DFT results

pristine (100) face of TiN, ordered monolayer of the amine C12H27N (R-NH2 → RNH2*, R = dodecyl), molecular coverage 4.48 nm⁻², 2 per periodic cell by rev-vdW-DF2 (remark: this kind of calculation missed its lab check; such tilts were far too large) → average tail tilt angle from the surface normal 37.5 deg
pristine (111) facet of Cu, ordered monolayer of the phosphonic acid C8H19O3P (R-PO(OH)2 → RPO3H* + ½ H2, R = octyl), molecular coverage 5.21 nm⁻², 2 per periodic cell by rev-vdW-DF2 (remark: this kind of calculation missed its lab check; such tilts were far too large) → average tail tilt angle from the surface normal 23.5 deg
bare (-111)-oriented monoclinic HfO2 surface, ordered monolayer of the phosphonic acid C6H6F9O3P (R-PO(OH)2 → RPO3H* + H*, R = 1H,1H,2H,2H-perfluorohexyl, H* on a surface anion), molecular coverage 3.44 nm⁻², 3 per periodic cell by rev-vdW-DF2 (remark: this kind of calculation missed its lab check; such tilts were far too large) → average tail tilt angle from the surface normal 39 deg
bare (101) surface of anatase TiO2, ordered monolayer of the amine C18H39N (R-NH2 → RNH2*, R = octadecyl), molecular coverage 5.17 nm⁻², 2 per periodic cell by rev-vdW-DF2 (remark: this kind of calculation missed its lab check; such tilts were far too large) → average tail tilt angle from the surface normal 26.5 deg